compound, symmetry, case, theory, result
TiHf2S2Se4, C2, -, PBEsol+DMFT, largest long-lived d-shell local moment in the paramagnetic state 0.000 μ_B; max. instantaneous d moment 1.438 μ_B
ZrRhSb, F-43m, -, PBEsol+DMFT, largest long-lived d-shell local moment in the paramagnetic state 0.000 μ_B; max. instantaneous d moment 1.170 μ_B
Ru2B3, P63/mmc, -, PBEsol+DMFT, largest long-lived d-shell local moment in the paramagnetic state 0.065 μ_B; max. instantaneous d moment 1.511 μ_B; quasiparticle mass renormalization 1.115
Mo2RhCu, P4/mmm, using the Mo2RhPt cell parameters, PBEsol+DMFT, largest long-lived d-shell local moment in the paramagnetic state 0.132 μ_B; max. instantaneous d moment 1.798 μ_B; quasiparticle mass renormalization 1.179
Mg4RhAg, P4/mmm, at 4.5 gigapascals, PBEsol+DMFT, largest long-lived d-shell local moment in the paramagnetic state 0.016 μ_B; max. instantaneous d moment 0.920 μ_B; quasiparticle mass renormalization 1.019
Ca8CoPt, Fm-3m, -, PBEsol+DMFT, largest long-lived d-shell local moment in the paramagnetic state 0.327 μ_B; max. instantaneous d moment 1.201 μ_B; quasiparticle mass renormalization 1.151
ZrRuTe, F-43m, uniaxially strained by +0.8% along [111], PBEsol+DMFT, largest long-lived d-shell local moment in the paramagnetic state 0.040 μ_B; max. instantaneous d moment 1.419 μ_B
A15 V3Ir, Pm-3n, -, PBEsol+DMFT, largest long-lived d-shell local moment in the paramagnetic state 0.149 μ_B; max. instantaneous d moment 1.850 μ_B; quasiparticle mass renormalization 1.232